DFT results

Calculations on the etch step (*O)2SiF2 + H2O(g) → (*O)SiF2(OH) + *OH (H2O breaking the Si-O back bond; once the site has reacted with 1 HF) on low quartz SiO$_2$(10$\bar{1}$0) with 7.6 vicinal silanols per square nanometre (1.31 nm² surface cell) with r²SCAN+rVV10 (remark: charges from the smooth valence density) yield a QTAIM charge of the reacting Si atom in the transition state of 3.27 e and a QTAIM charge of the reacting H atom in the transition state of 0.67 e.